Calculated properties

- amorphous InGaZnO4, Ga atom (neighbours O at 1.83, 1.83, 1.97 and 2.23 Å; H at 1.70 Å; nearest metal In at 2.94 Å; 1.7 Å from the defect) at an O vacancy holding one H (charge +1; as H on metal; the missing O was bonded to 2 In and 1 Ga; nearest metals Ga at 1.9 Å, In at 2.1 Å, In at 2.7 Å, In at 3.5 Å and In at 3.6 Å): HSE06 ΔSCF on r2SCAN geometries (remark: not checked against measurements; a learned potential made the glass; without the cell's charged background, about 0.2 eV higher per unit of positive charge) core-level Ga 2p binding-energy shift (relative to its element's mean in the defect-free film) 0.18 eV